Crystal & Case & Method & Remark & Stable charge across the gap of Si [e] \\
\hline
SiO2/Si(001) interface (model 3) & Si dangling bond (backed by three Si, a centre of the Pb family) with As in place of the Si near the interface, located in Si, interface 1 at a distance of 0.9 Å & hybrid DFT (HSE06) & one site in one model; shallow levels aren't counted & 0.00 \\
Si dangling-bond site (backing atoms Si, Si, O) with incorporated chlorine in the vicinity of the interface of HfSiO4 with (001)-oriented Si & 0.7 Å beneath the top (001) surface of Si in contact with HfSiO4, interface 1 & HISS & one site in one model; shallow levels aren't counted; a lower structure may be missing & 0.00 \\
a Si dangling bond (backed by two N and one O) with B in place of the Si near the interface of Si2N2O on Si(001) & 3.4 Å into the amorphous Si2N2O from interface 2 & hybrid DFT (HSE06) & one site in one model; shallow levels aren't counted & 0.00 \\
Si on Hf's site near the interface of HfO2 on Si(001) & HfO2/Si(001) interface 1 (upper Si face), 3.5 Å into the a-HfO2, site coordinated by 8 O & DFT (r2SCAN) & one site in one model; shallow levels aren't counted & 0.00 \\